First-principles data

Au4Ge4Bi3Sb (P3m1) by BEEF-vdW (remark: doubtful: the cell and its end members may not have kept one structure) -> energy of mixing from AuGeBi and AuGeSb in the P3m1 structure 3.201 meV/atom